Calculated properties

At the r²SCAN level, cubic AuCu4In (F-43m) shows a DOS within ~0.4 eV of EF of 0.325 states/eV per atom.
At the vdW-DF3-opt1 level, gold replacing palladium in monoclinic SrCa2YPd (P2/m) (1 in 6) shows a DOS within ~0.4 eV of EF of 0.946 states/eV per atom.
At the r²SCAN level, silver replacing vanadium in A15 V3Au (1 in 24) shows a DOS within ~0.4 eV of EF of 1.215 states/eV per atom.
According to r²SCAN, yttrium on a lattice site in body-centered cubic Au (1 in 32) has a DOS within ~0.4 eV of EF of 0.255 states/eV per atom.
According to GGA-PBEsol, Ti substituting for Ca (4-fold site) in Ca5Pd2 (P-1) (1 in 20) has a DOS within ~0.4 eV of EF of 0.745 states/eV per atom.
At the r2SCAN+D3(BJ)-ATM level, a neutral hafnium antisite on the zirconium site (15-fold site) in hexagonal Hf3Zr7Ga3Sb3 (P-62m) (32-atom cell) shows a DOS within ~0.4 eV of EF of 0.543 states/eV per atom.
According to r²SCAN, mercury replacing indium in tetragonal ordered In0.5Ga0.375Al0.125Se (P-42m) (1 in 8) has a DOS within ~0.4 eV of EF of 0.187 states/eV per atom.
According to GGA-PBEsol, a neutral copper monovacancy (site 2 of 11) in monoclinic Cu11Sb3 (Pm) (28-atom cell) has a DOS within ~0.4 eV of EF of 0.273 states/eV per atom.